Relaxed structures from a DFT study of these cases:
- bis(1-dimethylamino-2-propoxo)nickel adsorbed on bare Ru(0001)
- the reaction Ni(dmap)2 → Ni(dmap)* + dmap* (Ni(dmap)2 = bis(1-dimethylamino-2-propoxo)nickel) on bare Ru(0001)
- the reaction Ni(dmap)2 → C10H23N2NiO2* + H* (by C-H scission; Ni(dmap)2 = bis(1-dimethylamino-2-propoxo)nickel) on bare Ru(0001)

They can include metastable forms and reference structures, such as a clean host or a free molecule. Learned potentials proposed many of the starting structures, and made any amorphous part.

A slab (C10H24N2NiO2Ru100, net moment 1.1 μB), relaxed in r2SCAN+rVV10 with the first 50 atoms held:
139
Lattice="13.485 0 0 -6.7425 11.6784 0 0 0 30" pbc="T T F"
Ru 0 1.557 6
Ru 2.697 1.557 6
Ru 5.394 1.557 6
Ru 8.091 1.557 6
Ru 10.788 1.557 6
Ru -1.348 3.893 6
Ru 1.348 3.893 6
Ru 4.045 3.893 6
Ru 6.742 3.893 6
Ru 9.44 3.893 6
Ru -2.697 6.228 6
Ru 0 6.228 6
Ru 2.697 6.228 6
Ru 5.394 6.228 6
Ru 8.091 6.228 6
Ru -4.045 8.564 6
Ru -1.348 8.564 6
Ru 1.348 8.564 6
Ru 4.045 8.564 6
Ru 6.742 8.564 6
Ru -5.394 10.9 6
Ru -2.697 10.9 6
Ru 0 10.9 6
Ru 2.697 10.9 6
Ru 5.394 10.9 6
Ru 1.348 0.779 8.126
Ru 4.045 0.779 8.126
Ru 6.742 0.779 8.126
Ru 9.44 0.779 8.126
Ru 12.136 0.779 8.126
Ru 0 3.114 8.126
Ru 2.697 3.114 8.126
Ru 5.394 3.114 8.126
Ru 8.091 3.114 8.126
Ru 10.788 3.114 8.126
Ru -1.348 5.45 8.126
Ru 1.348 5.45 8.126
Ru 4.045 5.45 8.126
Ru 6.742 5.45 8.126
Ru 9.44 5.45 8.126
Ru -2.697 7.786 8.126
Ru 0 7.786 8.126
Ru 2.697 7.786 8.126
Ru 5.394 7.786 8.126
Ru 8.091 7.786 8.126
Ru -4.045 10.121 8.126
Ru -1.348 10.121 8.126
Ru 1.348 10.121 8.126
Ru 4.045 10.121 8.126
Ru 6.742 10.121 8.126
Ru 0.015 1.572 10.25
Ru 5.394 1.561 10.246
Ru 8.074 1.568 10.233
Ru 10.791 1.562 10.243
Ru -5.391 10.898 10.206
Ru 2.692 1.563 10.258
Ru -1.35 3.886 10.256
Ru 1.353 3.903 10.253
Ru 4.042 3.889 10.253
Ru 6.737 3.9 10.259
Ru 9.445 3.893 10.254
Ru -2.699 6.226 10.25
Ru 0.002 6.226 10.254
Ru 2.692 6.23 10.257
Ru 5.394 6.232 10.255
Ru 8.094 6.228 10.262
Ru -4.042 8.558 10.267
Ru -1.347 8.559 10.255
Ru 1.346 8.559 10.25
Ru 4.046 8.565 10.266
Ru 6.736 8.552 10.258
Ru -2.689 10.895 10.252
Ru 0 10.896 10.25
Ru 2.695 10.882 10.251
Ru 5.386 10.886 10.254
Ru 1.346 0.779 12.319
Ru 4.087 0.803 12.294
Ru 6.739 0.777 12.295
Ru 9.366 0.771 12.258
Ru 12.171 0.787 12.276
Ru 0.007 3.126 12.31
Ru 2.697 3.116 12.306
Ru 5.387 3.112 12.308
Ru 8.086 3.121 12.3
Ru -1.355 5.433 12.305
Ru 4.045 5.448 12.303
Ru 6.728 5.434 12.3
Ru 9.461 5.413 12.3
Ru 1.348 5.459 12.31
Ru -2.665 7.781 12.297
Ru -0.002 7.776 12.312
Ru 2.687 7.768 12.306
Ru 5.365 7.774 12.296
Ru -4.037 10.126 12.296
Ru -1.345 10.123 12.303
Ru 1.314 10.118 12.298
Ru 6.764 10.127 12.275
Ru 10.786 3.113 12.359
Ru 8.092 7.764 12.391
Ru 4.035 10.148 12.38
O -5.371 10.754 13.814
Ni 10.692 1.068 14.203
O 4.066 10.789 14.436
H 7.754 5.777 14.824
N 8.075 7.864 14.756
H 6.277 6.76 14.92
H -3.411 8.557 14.892
H 6.392 9.105 14.924
H -3.609 6.802 14.964
H 2.092 10.457 14.968
H 3.322 8.298 15.057
C 7.319 6.688 15.241
C -5.427 10.406 15.195
H 7.886 0.799 15.303
C -4.037 7.753 15.286
C 7.398 9.047 15.357
C 3.105 10.405 15.41
H 8.345 2.491 15.462
H 6.231 11.474 15.531
H -4.396 10.395 15.567
H 0.958 0.768 15.744
C 8.421 1.51 15.932
C 3.353 8.994 15.902
C -6.232 11.467 15.922
N 9.842 1.127 16.03
H 7.359 6.641 16.34
H -4.047 7.796 16.385
H 4.337 8.918 16.373
H 7.298 8.859 16.438
H 10.443 3.083 16.473
C 3.23 11.418 16.543
H 2.589 8.688 16.621
H 7.968 1.537 16.932
H 11.609 1.83 16.932
C 10.549 2.084 16.895
H -6.254 11.276 16.998
H 4.23 11.316 16.975
H 2.49 11.235 17.334
H 10.137 2.071 17.913

A slab (C10H24N2NiO2Ru100), relaxed in r2SCAN+rVV10 with the first 50 atoms held:
139
Lattice="13.485 0 0 -6.7425 11.6784 0 0 0 30" pbc="T T F"
Ru 0 1.557 6
Ru 2.697 1.557 6
Ru 5.394 1.557 6
Ru 8.091 1.557 6
Ru 10.788 1.557 6
Ru -1.348 3.893 6
Ru 1.348 3.893 6
Ru 4.045 3.893 6
Ru 6.742 3.893 6
Ru 9.44 3.893 6
Ru -2.697 6.228 6
Ru 0 6.228 6
Ru 2.697 6.228 6
Ru 5.394 6.228 6
Ru 8.091 6.228 6
Ru -4.045 8.564 6
Ru -1.348 8.564 6
Ru 1.348 8.564 6
Ru 4.045 8.564 6
Ru 6.742 8.564 6
Ru -5.394 10.9 6
Ru -2.697 10.9 6
Ru 0 10.9 6
Ru 2.697 10.9 6
Ru 5.394 10.9 6
Ru 1.348 0.779 8.126
Ru 4.045 0.779 8.126
Ru 6.742 0.779 8.126
Ru 9.44 0.779 8.126
Ru 12.136 0.779 8.126
Ru 0 3.114 8.126
Ru 2.697 3.114 8.126
Ru 5.394 3.114 8.126
Ru 8.091 3.114 8.126
Ru 10.788 3.114 8.126
Ru -1.348 5.45 8.126
Ru 1.348 5.45 8.126
Ru 4.045 5.45 8.126
Ru 6.742 5.45 8.126
Ru 9.44 5.45 8.126
Ru -2.697 7.786 8.126
Ru 0 7.786 8.126
Ru 2.697 7.786 8.126
Ru 5.394 7.786 8.126
Ru 8.091 7.786 8.126
Ru -4.045 10.121 8.126
Ru -1.348 10.121 8.126
Ru 1.348 10.121 8.126
Ru 4.045 10.121 8.126
Ru 6.742 10.121 8.126
Ru -0.006 1.557 10.236
Ru 2.707 1.558 10.236
Ru 1.348 3.893 10.25
Ru -2.7 6.236 10.243
Ru 2.7 6.233 10.242
Ru 8.094 6.209 10.241
Ru 6.735 8.554 10.235
Ru -5.393 10.906 10.238
Ru 5.381 10.911 10.235
Ru 10.787 1.549 10.265
Ru 5.402 1.557 10.257
Ru 8.091 1.552 10.253
Ru -1.355 3.894 10.252
Ru 4.045 3.893 10.256
Ru 6.741 3.891 10.25
Ru 9.445 3.89 10.253
Ru 0.001 6.231 10.253
Ru 5.391 6.228 10.257
Ru -4.035 8.565 10.259
Ru -1.349 8.567 10.252
Ru 1.348 8.56 10.255
Ru 4.045 8.561 10.261
Ru -2.694 10.896 10.26
Ru -0.006 10.898 10.254
Ru 2.691 10.903 10.257
Ru 1.319 0.783 12.304
Ru 4.069 0.793 12.3
Ru 6.748 0.778 12.305
Ru 9.429 0.773 12.309
Ru 0.004 3.148 12.291
Ru 2.719 3.125 12.289
Ru 5.396 3.104 12.3
Ru 8.09 3.118 12.305
Ru 10.758 3.122 12.297
Ru 4.032 5.419 12.301
Ru 6.762 5.406 12.289
Ru 9.444 5.434 12.298
Ru -1.369 5.473 12.32
Ru 1.36 5.459 12.32
Ru -2.68 7.773 12.301
Ru 0.002 7.798 12.308
Ru 2.669 7.802 12.294
Ru 5.387 7.771 12.345
Ru 8.112 7.774 12.279
Ru -1.338 10.116 12.305
Ru 1.338 10.119 12.307
Ru 4.002 10.129 12.29
Ru 6.747 10.083 12.254
Ru 12.174 0.77 12.387
Ru -4.074 10.137 12.363
H 0.002 4.707 13.384
C 0.892 0.688 14.384
O 5.718 7.997 14.407
Ni 7.318 8.937 14.395
O -4.72 10.094 14.404
N 12.861 0.742 14.544
H -0.554 2.854 14.719
H 4.851 5.362 14.684
H 3.563 0.681 14.754
H 1.243 1.651 14.764
H 5.773 10.361 14.886
H 9.355 6.684 15.004
H 3.561 6.536 15.059
C -5.033 11.3 15.13
C -1.003 1.996 15.228
H 11.397 2.112 15.202
H 7.236 5.978 15.175
H 4.418 11.427 15.248
C 5.502 11.33 15.317
C 4.507 6.116 15.409
C 3.029 0.219 15.598
C 5.539 7.204 15.58
H -3.549 8.129 15.841
C 9.258 7.277 15.915
C 6.905 6.662 15.966
N 7.879 7.773 16.033
H -5.586 10.977 16.026
H -3.07 11.118 16.007
H -0.65 1.977 16.268
H 2.865 0.993 16.351
H 4.327 5.603 16.358
H 5.18 7.891 16.364
H 5.805 11.377 16.372
H 9.527 6.661 16.784
H 6.874 6.111 16.916
C 7.747 8.524 17.287
H -4.995 9.32 17.301
H 6.753 8.964 17.368
H 7.917 7.87 18.153
